First-principles data

revPBE run on monoclinic SnGe2C3 in Cc, monoclinic, P1 order (remark: doubtful: it includes the strain energy of another functional's geometry) finished: E − E(Imm2 ordering) = -1.614 meV/atom